| formula | space group | theory | remark | formation energy [eV per atom] |
|---|---|---|---|---|
| tetragonal scheelite LuNbO4 | - | DFT-PBEsol | - | -3.24 |
| VNb2Mn3 intermetallic | P4/mmm, tetragonal | DFT-PBEsol | - | -0.17 |
| SrRh2P2 | P3221 | DFT-PBEsol | - | -1.04 |
| CHf3N3Ti | Pm-3m, cubic | MACE-MPA-0 (machine-learned potential) | - | -1.65 |
| MgSe3Si | R-3, rhombohedral | DFT-PBEsol | - | -0.64 |
| GaAl5As5Sb | P3m1 | DFT-PBEsol | - | -0.35 |
| lanthanum aluminum gallium nitride (LaAl2GaN4) | Pmm2, orthorhombic | DFT-PBEsol | - | -1.01 |
| ZrVRu2 intermetallic | P4/mmm, tetragonal | optB88-vdW | - | -0.38 |
| titanium manganese telluride (TiMnTe4) | P-3m1, trigonal | DFT (LDA) | - | -0.42 |
| AsCu3S3Se | R3m, rhombohedral | hybrid DFT (HSE06) | - | -0.26 |
| sodium copper sulfide (NaCuS) | P4/nmm, tetragonal | DFT-PBEsol | - | -0.65 |
| barium tantalum tin oxide (Ba2TaSnO6) | P4/mmm, tetragonal | MACE-MPA-0 (machine-learned potential) | - | -2.70 |
| Au10InSn intermetallic | C2/m, monoclinic | optB88-vdW | doubtful: it includes the strain energy of another functional's geometry | -0.04 |
| barium beryllium phosphide (BaBe2P2) | I4/mmm, tetragonal | optB88-vdW | - | -0.84 |
| strontium palladium platinum arsenide (Sr2PdPtAs2) | Pc, monoclinic | DFT (r2SCAN) | - | -1.13 |
| GeMgO8P2 | C2/m, monoclinic | DFT (LDA) | doubtful: it includes the strain energy of another functional's geometry | -2.50 |
| C2HfSi | P6_3mc, hexagonal | DFT-PBEsol | - | -0.06 |
| BaSrSn intermetallic | F-43m, cubic | MS2 | - | -0.62 |
| scandium calcium tin oxide (Sc2CaSnO6) | R3, rhombohedral | DFT-PBEsol | - | -2.95 |
| tungsten silicide (WSi) | P2_13, cubic | hybrid DFT (HSE06) | - | -0.19 |
| SnSiO4 | P2/c | DFT-PBEsol | - | -2.24 |
| Be3Mg5S6Se2 | P3m1, trigonal | MACE-MPA-0 (machine-learned potential) | - | -1.14 |
| Ga3AlNSb3 | Cm | DFT (r2SCAN) | - | -0.11 |
| Na3Ta2BiO9 | P-3m1 | MACE-MPA-0 (machine-learned potential) | - | -2.24 |